Computed values

transition-state theory on r²SCAN+rVV10 gives GeH4 adsorbed on methylated a-SiO2 (SiOCH model) with 2.8 Si-CH3 and 1.4 OH per nm² (1.45 nm² periodic slab model) (remark: not checked against measurements; one patch of a glass that a learned potential made; the slab may have a lower form) a molecular desorption activation energy from the local Arrhenius slope at 250 °C of 0.18 eV, a base-10 logarithm of the Arrhenius A factor for non-dissociative desorption in s⁻¹ at 250 °C of 13.8, a log10 of the rate constant for non-dissociative desorption in s⁻¹ at 150 °C of 11.7, a log10 of the rate constant for non-dissociative desorption in s⁻¹ at 250 °C of 12.1, a log10 of the rate constant for non-dissociative desorption in s⁻¹ at 350 °C of 12.4 and a log10 of the rate constant for non-dissociative desorption in s⁻¹ at 450 °C of 12.5.
transition-state theory on optB88-vdW//r²SCAN+rVV10 gives (dimethylamino)dimethyl(octyl)silane adsorbed on clean (0001) facet of Ru (1.57 nm² periodic slab model) (remark: not checked against measurements; crowded by its periodic images) a molecular desorption activation energy from the local Arrhenius slope at 250 °C of 2.13 eV, a log10 of the rate constant for non-dissociative desorption in s⁻¹ at 150 °C of -3.8, a log10 of the rate constant for non-dissociative desorption in s⁻¹ at 250 °C of 1.0, a log10 of the rate constant for non-dissociative desorption in s⁻¹ at 350 °C of 4.3 and a log10 of the rate constant for non-dissociative desorption in s⁻¹ at 450 °C of 6.6.
transition-state theory on optB88-vdW//r²SCAN+rVV10 predicts that tetrakis(ethylmethylamido)hafnium adsorbed on a full inhibitor layer of butanethiol (bound by BuSH → C4H9* + S* + ½ H2; 2.7 per nm²), less one molecule per cell, on clean (110) facet of W (1.48 nm² periodic slab model) (remark: not checked against measurements; with estimated vibrations) has a molecular desorption activation energy from the local Arrhenius slope at 250 °C of 1.29 eV, a log10 of the rate constant for non-dissociative desorption in s⁻¹ at 150 °C of 5.0, a log10 of the rate constant for non-dissociative desorption in s⁻¹ at 250 °C of 8.0 and a log10 of the rate constant for non-dissociative desorption in s⁻¹ at 350 °C of 10.0.
transition-state theory on r²SCAN+rVV10 gives bis(ethylcyclopentadienyl)ruthenium adsorbed on wurtzite CoO(0001) with 5.7 bridging OH per nm² (a model of cobalt's native oxide) (1.40 nm² cell) (remark: not checked against measurements) a molecular desorption activation energy from the local Arrhenius slope at 250 °C of 0.95 eV, a base-10 logarithm of the Arrhenius A factor for non-dissociative desorption in s⁻¹ at 250 °C of 17.5, a log10 of the rate constant for non-dissociative desorption in s⁻¹ at 150 °C of 6.2, a log10 of the rate constant for non-dissociative desorption in s⁻¹ at 250 °C of 8.4, a log10 of the rate constant for non-dissociative desorption in s⁻¹ at 350 °C of 9.8 and a log10 of the rate constant for non-dissociative desorption in s⁻¹ at 450 °C of 10.8.
transition-state theory on r²SCAN+rVV10 gives tetrakis(ethylmethylamido)hafnium adsorbed on a full inhibitor layer of acetic acid (bound by AcOH + NH2* → C2H3O2* + NH3; 4.3 per nm²), less one molecule per cell, on non-crystalline Si3N4 with 4.3 surface NH2 and 4.3 surface NH per square nanometer (1.16 nm² periodic slab model) (remark: not checked against measurements; crowded by its periodic images; one patch of a glass that a learned potential made; the slab has a lower form; with estimated vibrations) a molecular desorption activation energy from the local Arrhenius slope at 250 °C of 1.15 eV, a base-10 logarithm of the Arrhenius A factor for non-dissociative desorption in s⁻¹ at 250 °C of 22.3, a log10 of the rate constant for non-dissociative desorption in s⁻¹ at 150 °C of 8.5, a log10 of the rate constant for non-dissociative desorption in s⁻¹ at 250 °C of 11.2 and a log10 of the rate constant for non-dissociative desorption in s⁻¹ at 350 °C of 12.9.
transition-state theory on optB88-vdW//r²SCAN+rVV10 predicts that 1,3-diisopropylimidazol-2-ylidene adsorbed on bare TiN(100) (1.16 nm² cell) (remark: not checked against measurements; crowded by its periodic images) has a molecular desorption activation energy from the local Arrhenius slope at 250 °C of 1.70 eV, a log10 of the rate constant for non-dissociative desorption in s⁻¹ at 150 °C of -2.5, a log10 of the rate constant for non-dissociative desorption in s⁻¹ at 250 °C of 1.4, a log10 of the rate constant for non-dissociative desorption in s⁻¹ at 350 °C of 4.0 and a log10 of the rate constant for non-dissociative desorption in s⁻¹ at 450 °C of 5.9.
transition-state theory on HSE06-D3(BJ)//r²SCAN+rVV10 gives H2O adsorbed on a full inhibitor layer of pyrrole (bound by pyrrole + OH* → C4H4N* + H2O; 3.3 per nm²) on amorphous HfO2 with 6.7 OH per nm² (1.19 nm² cell) (remark: r2SCAN+rVV10 missed its lab check on layers' densities and losses; one patch of a glass that a learned potential made) a molecular desorption activation energy from the local Arrhenius slope at 250 °C of 0.88 eV, a log10 of the rate constant for non-dissociative desorption in s⁻¹ at 150 °C of 5.9, a log10 of the rate constant for non-dissociative desorption in s⁻¹ at 250 °C of 7.9, a log10 of the rate constant for non-dissociative desorption in s⁻¹ at 350 °C of 9.3 and a log10 of the rate constant for non-dissociative desorption in s⁻¹ at 450 °C of 10.2.
transition-state theory on r²SCAN+rVV10 gives MoCl5 adsorbed on a full inhibitor layer of butylphosphonic acid (bound by BuPO3H2 → PC4H10O3* + ½ H2; 5.9 per nm²) on clean (110) facet of Mo (1.54 nm² periodic slab model) (remark: not checked against measurements; each molecule is taken to wait as the bound ion; the adsorbed precursor is ionized, so this holds only at about one per cell; with estimated vibrations) a molecular desorption activation energy from the local Arrhenius slope at 400 °C of 1.50 eV, a base-10 logarithm of the Arrhenius A factor for non-dissociative desorption in s⁻¹ at 400 °C of 16.8, a log10 of the rate constant for non-dissociative desorption in s⁻¹ at 250 °C of 2.3, a log10 of the rate constant for non-dissociative desorption in s⁻¹ at 400 °C of 5.6 and a log10 of the rate constant for non-dissociative desorption in s⁻¹ at 550 °C of 7.6.
transition-state theory on HSE06-D3(BJ)//r²SCAN+rVV10 predicts that MoO2Cl2 adsorbed on a full inhibitor layer of 1,2-ethanedithiol (bound by ethanedithiol + OH* → C2H5S2* + H2O; 2.7 per nm²) on amorphous Al2O3 with 7.2 OH per nm² (1.11 nm² cell) (remark: not checked against measurements; one patch of a glass that a learned potential made; the slab has a lower form; with estimated vibrations) has a molecular desorption activation energy from the local Arrhenius slope at 400 °C of 1.23 eV, a log10 of the rate constant for non-dissociative desorption in s⁻¹ at 250 °C of 6.7, a log10 of the rate constant for non-dissociative desorption in s⁻¹ at 400 °C of 9.4 and a log10 of the rate constant for non-dissociative desorption in s⁻¹ at 550 °C of 11.0.
transition-state theory on rev-vdW-DF2//r²SCAN+rVV10 predicts that tricarbonyl(trimethylenemethane)ruthenium adsorbed on bare C54 TiSi2(001) surface (1.57 nm² periodic slab model) (remark: not checked against measurements; the slab has a lower form) has a molecular desorption activation energy from the local Arrhenius slope at 250 °C of 2.73 eV, a log10 of the rate constant for non-dissociative desorption in s⁻¹ at 150 °C of -11.7, a log10 of the rate constant for non-dissociative desorption in s⁻¹ at 250 °C of -5.5, a log10 of the rate constant for non-dissociative desorption in s⁻¹ at 350 °C of -1.3 and a log10 of the rate constant for non-dissociative desorption in s⁻¹ at 450 °C of 1.7.
transition-state theory on r²SCAN+rVV10 gives acetylacetone (enol) adsorbed on hydroxylated monoclinic ZrO2(-111), with 4.5 bridging OH per nm² (1.33 nm² cell) (remark: not checked against measurements) a molecular desorption activation energy from the local Arrhenius slope at 250 °C of 1.16 eV, a base-10 logarithm of the Arrhenius A factor for non-dissociative desorption in s⁻¹ at 250 °C of 18.5, a log10 of the rate constant for non-dissociative desorption in s⁻¹ at 150 °C of 4.6, a log10 of the rate constant for non-dissociative desorption in s⁻¹ at 250 °C of 7.2, a log10 of the rate constant for non-dissociative desorption in s⁻¹ at 350 °C of 9.0 and a log10 of the rate constant for non-dissociative desorption in s⁻¹ at 450 °C of 10.3.
transition-state theory on rev-vdW-DF2//r²SCAN+rVV10 gives MoOF4 adsorbed on Cu2O(100) with 5.6 bridging OH per 100 Å² (model for the native oxide on copper) (1.43 nm² periodic slab model) (remark: not checked against measurements; an electron probably moves on adsorption) a molecular desorption activation energy from the local Arrhenius slope at 250 °C of 1.21 eV, a log10 of the rate constant for non-dissociative desorption in s⁻¹ at 150 °C of 2.7, a log10 of the rate constant for non-dissociative desorption in s⁻¹ at 250 °C of 5.5, a log10 of the rate constant for non-dissociative desorption in s⁻¹ at 350 °C of 7.4 and a log10 of the rate constant for non-dissociative desorption in s⁻¹ at 450 °C of 8.7.
transition-state theory on rev-vdW-DF2//r²SCAN+rVV10 predicts that acetic acid adsorbed on clean (111) facet of Pt (1.07 nm² periodic slab model) (remark: this method missed its lab check on desorption; its electronic state is in doubt) has a molecular desorption activation energy from the local Arrhenius slope at 250 °C of 0.58 eV, a log10 of the rate constant for non-dissociative desorption in s⁻¹ at 150 °C of 9.5, a log10 of the rate constant for non-dissociative desorption in s⁻¹ at 250 °C of 10.9, a log10 of the rate constant for non-dissociative desorption in s⁻¹ at 350 °C of 11.8 and a log10 of the rate constant for non-dissociative desorption in s⁻¹ at 450 °C of 12.4.
transition-state theory on r²SCAN+rVV10 predicts that methoxo(methyl)bis(methylcyclopentadienyl)hafnium adsorbed on amorphous MoO3 with an OH density of 4.1 nm⁻², as a model of native Mo oxide (1.46 nm² periodic slab model) (remark: not checked against measurements; a lower, reacted state exists; an electron probably moves on adsorption; one patch of a glass that a learned potential made) has a molecular desorption activation energy from the local Arrhenius slope at 250 °C of 0.98 eV, a base-10 logarithm of the Arrhenius A factor for non-dissociative desorption in s⁻¹ at 250 °C of 19.2, a log10 of the rate constant for non-dissociative desorption in s⁻¹ at 150 °C of 7.4, a log10 of the rate constant for non-dissociative desorption in s⁻¹ at 250 °C of 9.7, a log10 of the rate constant for non-dissociative desorption in s⁻¹ at 350 °C of 11.2 and a log10 of the rate constant for non-dissociative desorption in s⁻¹ at 450 °C of 12.2.
transition-state theory on optB88-vdW//r²SCAN+rVV10 gives HfCl4 adsorbed on a full inhibitor layer of acetic acid (bound by AcOH → C2H3O2* + ½ H2; 6.7 per nm²) on bare Cu(111) (1.48 nm² cell) (remark: not checked against measurements; the inhibitors move aside, over an unknown barrier; with estimated vibrations) a molecular desorption activation energy from the local Arrhenius slope at 250 °C of 0.83 eV, a log10 of the rate constant for non-dissociative desorption in s⁻¹ at 150 °C of 6.0, a log10 of the rate constant for non-dissociative desorption in s⁻¹ at 250 °C of 7.9 and a log10 of the rate constant for non-dissociative desorption in s⁻¹ at 350 °C of 9.2.
transition-state theory on r²SCAN+rVV10 gives MoO2Cl2 adsorbed on a full inhibitor layer of acetic acid (bound by AcOH → C2H3O2* + ½ H2; 6.8 per nm²) on clean (0001) facet of Co (1.47 nm² periodic slab model) (remark: not checked against measurements; the adsorbed precursor is ionized, so this holds only at about one per cell; with estimated vibrations) a molecular desorption activation energy from the local Arrhenius slope at 400 °C of 0.63 eV, a base-10 logarithm of the Arrhenius A factor for non-dissociative desorption in s⁻¹ at 400 °C of 16.4, a log10 of the rate constant for non-dissociative desorption in s⁻¹ at 250 °C of 10.3, a log10 of the rate constant for non-dissociative desorption in s⁻¹ at 400 °C of 11.7 and a log10 of the rate constant for non-dissociative desorption in s⁻¹ at 550 °C of 12.5.